DFT results

## alpha-cristobalite SiO2 (101) surface, single silanol coverage 4.9 /nm², reaction O-SiMe3* + AlMe2(OiPr) → O-AlMe(OiPr)* + SiMe4 (inhibitor's displacement; following O-H* + SiMe3(NMe2) → O-SiMe3* + HNMe2; the grafted Si is bonded to one O of the surface), surface supercell of 1.63 nm²
rev-vdW-DF2//r2SCAN+rVV10 results
remark: not checked against measurements
adsorption energy before reaction (negative if bound): -1.40 eV
reaction energy (from the separated reactants to the separated products): -1.14 eV
reaction energy (from the separated reactants to the separated products, at the best site found): -1.46 eV
reaction energy (from the separated reactants to the adsorbed products, before desorption): -1.57 eV
desorption energy of the gaseous product: 0.43 eV

## (100)-(2×1) Si0.5Ge0.5 with one F on each dimer atom, etch step F2(g) → F (on a further Ge) + F (on its neighbour Ge and a further Ge), with the surface's Ge-Ge parted (the first reaction of F2 near the Si-Ge back bond of (*Ge)(*Si)SiF2; once the site has reacted with 1 F2), one Si at the site starts with bonds of 1.59 and 1.59 Å to F, 2.34 Å to another Si and 2.38 Å to Ge, simulation cell of 1.22 nm²
HSE06-D3(BJ)//r2SCAN+rVV10 results
remark: not checked against measurements; one random arrangement of the alloy
adsorption energy before reaction (negative if bound): -0.03 eV
reaction energy (from the separated reactants to the product): -4.34 eV